Calculated properties

Within PBEsol on HSE06 geometries, Os on Mg's site in MgO [Fm-3m] (charge +2, spin 1, about D4h symmetry, nucleus: Os with 6 O at 1.98 to 2.05 Å, part of the defect and with the most spin) is found to have a N↑ − N↓ in the atom's Voronoi cell of 1.345 electrons. a bilayer of GaSe-type Ga2SSe (S-Ga-Ga-Se from the bottom) on GaS midway between AbbA BaaB and AbbA CbbC stacking (sites lettered from the bottom, anions in capitals, strained to a common lattice) was studied in HSE06-D3(BJ) on r²SCAN+rVV10 geometries (remark: not checked against measurements), where its potential step ΔV (upper minus lower vacuum) equals 212.1 mV. Within rev-vdW-DF2, an ordered monolayer of the phosphonic acid C18H39O3P (R-PO(OH)2 → RPO3* + H2, R = octadecyl) on bare Ta(110) substrate (4.35 molecules/nm², 1 per cell) (remark: this kind of calculation missed its lab check) is found to have a coating thickness t (highest atom of the surface before coating to highest atom of the monolayer, H ignored) of 21.4 Å. A Cl atom (in Cl3Hf; bonded to Hf; Cl-Hf 2.34 Å) of reacted HfCl4 (split into Cl3Hf (on Hf and O) and Cl (on Hf)) on clean a-HfO2 slab (areal coverage of 0.84 per square nanometer) was studied in r²SCAN+rVV10 (remark: one small patch, and a learned potential made the glass; other products may be lower), where its height h above the top non-H atom of the adsorbate-free slab equals 1.3 Å. A complex of an interstitial H atom and a P dopant on a N site in gallium nitride (GaN) (spin-polarized, total moment 1 μB at charge state 0 and 0 μB at charge state -1, not the lowest-energy structure but a metastable one at charge state 0) was studied in r²SCAN (remark: one charge is never the lowest (negative U); such barriers missed their lab check, and real ones can be far lower), where its classical electron trapping barrier from configuration-coordinate potential energy curves, defect charge 0 before capture equals 0.04 eV, its Marcus activation energy for electron capture by the defect in charge state 0 equals 0.10 eV, its classical h⁺ capture barrier (CCD curve crossing, q_initial = -1) equals 0.55 eV and its Marcus barrier height for hole trapping at the defect with charge -1 equals 0.16 eV. Within a mean-field microkinetic model on rev-vdW-DF2 (worse than guessing on published processes), ZrSi2 grown by thermal ALD on Si-terminated ZrSi2(021) (indexed with c < a < b) from ZrBr4 and SiH2Cl2 in sequence (doses: 10 Pa for 2 s then 100 Pa for 10 s, with 5 s purges) (remark: this model missed its lab check; some by-products' volatility is assumed; no growth of ZrSi2, with solid ZrCl3 favoured; that may be false, as this functional puts deposition too far uphill) is found to have a net areal density of Si atoms added per cycle at 100 °C of 0.00 atoms/nm², a net areal density of Zr atoms added per cycle at 100 °C of 0.00 atoms/nm², a net areal density of Si atoms added per cycle at 200 °C of 0.00 atoms/nm² and a net areal density of Zr atoms added per cycle at 200 °C of 0.00 atoms/nm². W(CO)5 + GeH4 → WH(GeH3)(CO)5 (gas phase, oxidative addition) was studied in ωB97M-V//ωB97X-D3(BJ) (remark: this method missed its lab check on transition metals' reaction enthalpies; a species has a lower, rearranged form), where its enthalpy change of the reaction at 298 K equals -78.9 kJ mol⁻¹, its Gibbs free energy of the products relative to the reactants at 100 °C and 1 bar equals -30.8 kJ mol⁻¹, its Gibbs free energy of the products relative to the reactants at 200 °C and 1 bar equals -17.5 kJ mol⁻¹, its Gibbs free energy of the products relative to the reactants at 300 °C and 1 bar equals -4.4 kJ mol⁻¹ and its Gibbs free energy of the products relative to the reactants at 400 °C and 1 bar equals 8.6 kJ mol⁻¹. Within HSE, a Si vacancy near the interface of SiO2 on Si0.75Ge0.25(110) strained to Si (6.7 Å into the Si0.75Ge0.25 from interface 1, at a site bonded to 2 Ge + 2 Si) (remark: one site in one model; this method missed its lab check) is found to have an isotropic 29Si hyperfine parameter at the most spin-polarized atom in charge state -1 of -407.9 MHz. Within r²SCAN with half a core hole, an O atom (of a hydroxyl; neighbours Zn at 2.14 Å (which has 5 O), In at 2.17 Å (6 O), In at 2.22 Å (6 O); H at 0.980 Å; 0.98 Å from the defect) at interstitial H (charge +1; as a hydroxyl; nearest metals In at 2.6 Å, In at 2.6 Å, Zn at 2.7 Å, Zn at 2.8 Å and Zn at 3.0 Å) in amorphous In-Zn oxide (In:Zn = 2:1) (remark: such values missed their lab check; a learned potential made the glass; includes a lasting rearrangement of the glass) is found to have an oxygen K-edge absorption threshold shift ΔE relative to the same atom in the absence of the defect of 2.04 eV and a centre-of-gravity shift of the O K-edge absorption spectrum with respect to the same atom in the defect-free cell of 1.33 eV. The etch step (*N)2GeF2 + HF(g) → (*N)GeF3···*NH (HF adding across the Ge-N back bond; once the site has reacted with 1 HF; Ge in place of the reacting Si atom; the site also has a dative bond to *NH2) on NH2/NH-terminated β-Si3N4(0001) (6.0 and 6.0 nm⁻², respectively) (A = 1.50 nm² per surface cell) was studied in HSE06-D3(BJ)//r²SCAN+rVV10 (remark: not checked against measurements), where its E_ads before reaction (negative = bound) equals -0.86 eV, its reaction energy relative to the separated reactants equals -0.44 eV and its minimum ΔE_rxn over the sites sampled (separated reactants → product) equals -0.57 eV. Rh(cyclo[CH2CH2CHCHCH2CHCHCH])(cyclopentadienyl) adsorbed on Rh(100) was studied in rev-vdW-DF2 (remark: an adsorbate's ring lies on the surface, and has nearly left its metal), where its nearest-neighbour distance from adsorbate Rh to surface Rh equals 2.60 Å, its smallest bond length between C of the adsorbate and Rh of the surface equals 2.10 Å, its d_max(C-C) within the adsorbate equals 1.54 Å, its maximum Rh-C bond length within the adsorbate equals 2.29 Å, its internal Rh-H bond length of the adsorbate equals 1.90 Å and its internal C-H bond length of the adsorbate equals 1.15 Å. Within r²SCAN with half a core hole, an O atom (neighbours Ga at 1.92 Å (which has 4 O), In at 2.03 Å (4 O), In at 2.11 Å (5 O), Zn at 2.38 Å (5 O)) in amorphous In-Ga-Zn oxide (In:Ga:Zn = 4:2:3) (defect-free, quenched sample 6, 1 eV broadening, energy scale calibrated to ZnO's measured peak) (remark: not checked against measurements; a learned potential made the glass) is found to have a X-ray absorption cross section at the single peak of the oxygen K edge of 1.10 Mb. Within LAK on r²SCAN geometries, a Zn atom (bonded to 5 O; 3.22 Å from the defect) at interstitial H (charge -1; as a hydroxyl; nearest metals Ga at 2.2 Å, Zn at 2.3 Å, In at 2.4 Å, In at 3.0 Å and In at 3.0 Å) in amorphous oxide with a metal composition of In:Ga:Zn = 2:1:1 (remark: such values missed their lab check; a learned potential made the glass; it may ionize in a larger cell; metals trap two of the electrons, and in HSE06 such forms are almost never as stable as charge +1) is found to have a ⁶⁷Zn quadrupolar coupling constant C_Q of 27.2 MHz. Within r²SCAN ΔSCF on r²SCAN+rVV10 geometries, a C atom (in C4H10Al; bonded to 2 H, C and Al, and to Ga of the surface) of reacted AlEt3 (split into C4H10Al (on Ga and O) and C2H5 (on Ga)) on bare (010) face of beta-Ga2O3 (areal coverage of 0.73 per square nanometer) (remark: not checked against measurements; the surface is metastable, as it has a lower form; other products may be lower) is found to have a binding-energy shift ΔEB of the C 1s level relative to C with 2 H, C and Al as neighbors in gaseous Et3Al of 1.24 eV, an initial-state part of the C 1s binding-energy shift relative to C bonded to 2 H, C and Al in gaseous AlEt3 of 2.63 eV and a final-state part of the C 1s CLS vs. C bonded to 2 H, C and Al in gas-phase triethylaluminum of -1.39 eV. N-vacancy defect near the interface between Al2SiO5 and GaN(0001) (in GaN, 0.8 Å from interface 2 (GaN (000-1), N face, against Al2SiO5), 3 Ga + 1 Si neighbours) was studied in TASK (remark: one site in one model; a metastable level in HSE06; includes a wider rearrangement of the stack; the same calculation in HSE06 missed its lab check), where its Fermi level position above the GaN VBM where the stable charge state changes between +3 and +2 equals 0.28 eV, its Fermi level position above the GaN VBM where the stable charge state changes between +2 and +1 equals 0.16 eV, its Fermi level position above the GaN VBM where the stable charge state changes between +1 and 0 equals 3.05 eV and its Fermi level position above the GaN VBM where the stable charge state changes between 0 and -1 equals 3.05 eV. The reaction CH4(g) + H* → CH3* + H2(g) (exchange with a surface group; the two bonds swap partners) at a surface Si atom on H-covered 3C-SiC(001)-2×1 (1.52 nm² cell) was studied in transition-state theory on r²SCAN+rVV10 (remark: not checked against measurements), where its common logarithm of the barrier-crossing frequency per free site, in s⁻¹, from the gas at 1 Torr and 1100 °C equals -8.1, its common logarithm of the barrier-crossing frequency per free site, in s⁻¹, from the gas at 1 Torr and 1350 °C equals -6.2 and its common logarithm of the barrier-crossing frequency per free site, in s⁻¹, from the gas at 1 Torr and 1600 °C equals -4.8.